Simulation summary

amorphous SiO2 (densified), one Kr atom, at one cell's bottleneck, in a ring of 8 Si and 8 O atoms, centred 1.69 Å from the nearest atom of the undisturbed glass, closest contact Kr to O 2.60 Å / r²SCAN+rVV10 (remark: not checked against measurements; the glass is a bond-switching model) / gas permeation barrier, taken as the maximum insertion energy along the easiest path through the glass with respect to the free gas 2.79 eV / diffusion energy barrier ΔE_diff (top of the easiest pathway through the glass, with the lowest-energy site as zero) 2.84 eV / permeation-barrier zero-point correction ΔE_ZPE 0.02 eV